{"compound": "pristine Mo(110) compared with an amorphous Si3N4 surface carrying 4.3 NH2 and 4.3 NH groups per nm²", "system": "initial uptake of MoO2Cl2 after the inhibitor acetylacetone (enol) (100 Pa; a layer with a one-molecule gap in each cell wherever it stays), P_prec = 10 Pa", "method": "transition-state theory on optB88-vdW//r2SCAN+rVV10 (no better than guessing on published processes)", "remark": "r2SCAN+rVV10 missed its lab check on sticking probabilities; first steps on ideal surfaces, not a film's selectivity; one patch of a glass that a learned potential made; the limits are for a further step that takes 1 s or no time; the slab has a lower form; this approach missed its lab check on selectivity; uptake on Mo(110) may be too high", "lower bound on log10 of the ratio of uptake rates, Mo(110) to Si3N4, at 550 °C": 1.9, "upper limit of log10 of the uptake rate on Mo(110) over that on Si3N4 at 550 °C": 6.0}